Calculated properties

When an isolated pair of neutral Mo and La atoms (lowest electronic state found, head-on collision, by centre-of-mass energy) is calculated with scalar-relativistic ωB97M-V (remark: not checked against measurements), the minimum internuclear distance at a collision energy of 1 eV is 1.836 Å, the minimum internuclear distance at a collision energy of 3 eV is 1.768 Å, the minimum internuclear distance at a collision energy of 10 eV is 1.633 Å, the minimum internuclear distance at a collision energy of 30 eV is 1.452 Å, the minimum internuclear distance at a collision energy of 100 eV is 1.208 Å and the minimum internuclear distance at a collision energy of 300 eV is 0.967 Å.
We ran HSE06 hybrid DFT on interstitial Cl in non-crystalline InGaZnO4 (at a site where it rests at charge -1 as a chloride ion, with Cl bonded to Ga at 2.50 Å, In at 2.66 Å, Zn at 2.77 Å, In at 2.96 Å, Fermi level at the conduction band minimum, against ½Cl2) (remark: a learned potential made the glass; not checked against measurements; one site in one model) and found that its defect formation energy, q = -1 is -0.74 eV.
When gaseous Bi(OMe)2 (name: dimethoxobismuth) is calculated with binary-encounter-Bethe (BEB) theory on Hartree-Fock orbitals with an ωB97M-V threshold (remark: not checked against measurements), the 50 eV total electron ionisation (EI) cross-section is 12.0 Å², the 70 eV total electron ionisation (EI) cross-section is 12.8 Å², the 100 eV total electron ionisation (EI) cross-section is 12.6 Å², the 200 eV total electron ionisation (EI) cross-section is 10.1 Å², the 500 eV total electron ionisation (EI) cross-section is 5.98 Å² and the 1000 eV total electron ionisation (EI) cross-section is 3.64 Å².
When In-doped polar orthorhombic ZrO2 (Pca2₁) with In on 12.5% of cation sites and charge-compensating vacancies on 3.12% of O sites (stress-free, one quasi-random Zr28In4O62 cell, single domain, axis 1 the long one and 3 along the polarization as counted from fluorite) is calculated with DFT-LDA (remark: not checked against measurements), the piezoelectric stress constant e33 is -1.41 C/m2, the piezoelectric stress constant e31 is -0.89 C/m2, the piezoelectric stress constant e32 is -1.38 C/m2, the piezoelectric stress constant e15 is -0.03 C/m2 and the piezoelectric stress constant e24 is 0.72 C/m2.
We ran r2SCAN meta-GGA on C on Si's site next to interstitial N in diamond cubic Si (space group Fd-3m) (charge 0, C1 symmetry, local vibrational mode: the highest of 5) and found that its harmonic frequency is 862 cm-1, its harmonic frequency calculated in the 64-atom host supercell with one k-point is 860 cm-1, its harmonic LVM frequency (defect nitrogen as ¹⁵N instead of ¹⁴N) is 841 cm-1 and its harmonic frequency with one ²⁸Si atom 1.73 Å from the defect's N replaced by ³⁰Si is 856 cm-1.
We ran r2SCAN meta-GGA on Mg at the Si position (Mg_Si) in beta-trisilicon tetranitride (neutral, 2 unpaired electrons) and found that its Mg displacement from the ideal lattice site is 0.08 Å.
When F on O's site in HfZrO4 (space group Cmmm) (on the 4g site with 1 Hf + 2 Zr neighbours at a mean 2.10 Å) is calculated with DD-RSH-CAM, the nearest-neighbor F-Hf distance (charge state +1) is 2.23 Å, the off-centre displacement of the F atom at charge +1 is 0.02 Å, the nearest-neighbor F-Hf distance (charge state 0) is 2.21 Å, the off-centre displacement of the F atom at charge 0 is 0.04 Å, the nearest-neighbor F-Hf distance (charge state -1) is 2.17 Å and the off-centre displacement of the F atom at charge -1 is 0.46 Å.
When the reaction Mo(NtBu)2(NMe2)2 → C12H29MoN4* + H* (by C-H scission; Mo(NtBu)2(NMe2)2 = bis(tert-butylimido)bis(dimethylamido)molybdenum) on bare tungsten(110) (1.48 nm² cell) is calculated with rev-vdW-DF2//r2SCAN+rVV10 (remark: not checked against measurements), the ΔE_rxn (separated reactants → adsorbed products, surface annealed) is -5.70 eV.
When gaseous OsI (name: osmium monoiodide) is calculated with r2SCAN-D4//ωB97X-D3(BJ) (remark: not checked against measurements; includes a large, rough spin-orbit shift; an electronic state is unsure; not a one-electron transition, so may not be a spectrum's first strong band; probably a little low, as the bonds to iodine come out too short), the EA_v is 1.71 eV.
We ran ωB97M-V/SMD//B3LYP-D4 on Si–Si bond cleavage by aqueous OH⁻ at the (100)-like SiH(OH)-Si edge site of the H-terminated Si10 cage cluster (3 further explicit waters, etchant at 1 mol/L, associative path) (remark: this method missed its lab check) and found that its ΔGRC relative to isolated reactants (T = 25 °C) is -20.4 kJ/mol, its Gibbs energy of activation for TS1 measured from the separated reactants (Si-O formation and H transfer, 25 °C) is 36.6 kJ/mol, its relative free energy ΔG of the adduct IM1 at 25 °C (separated reactants taken as zero) is -1.1 kJ/mol, its Gibbs free energy of TS2 (Si–Si bond cleavage) relative to the separated reactants at 25 °C is 17.3 kJ/mol, its second-intermediate free energy referenced to the free reactants (bond broken, entering group bonded to the centre, 25 °C) is -25.0 kJ/mol and its G_rel of the 3rd TS (H transfer, T = 25 °C, zero at separated reactants) is -8.6 kJ/mol.
We ran LAK on r2SCAN geometries on an In atom (bonded to 5 O; 3.47 Å from the defect) at interstitial H (charge -1; as a hydroxyl; nearest metals In at 2.2 Å, Zn at 2.4 Å, Zn at 2.5 Å, In at 2.5 Å and In at 2.9 Å) in non-crystalline In–Ga–Zn oxide with [In]:[Ga]:[Zn] = 5:1:6 (remark: such values missed their lab check, which had only other elements; a learned potential made the glass; metals trap two of the electrons, and in HSE06 such forms are almost never as stable as charge +1; includes a lasting rearrangement of the glass) and found that its ¹¹⁵In NMR quadrupolar coupling parameter C_Q is 99 MHz.
We ran DFT (PBEsol) on polar orthorhombic (Pca21) Hf0.5Zr0.5O2 with Ge on 6.25% of the cation sites (stress-free, one quasi-random Hf15Zr15Ge2O64 cell, uniform polarization reversal with the polar and spacer layers swapping roles) (remark: not checked against measurements; another path to the same state is lower) and found that its ΔEsw (switching barrier) is 53.7 meV per formula unit.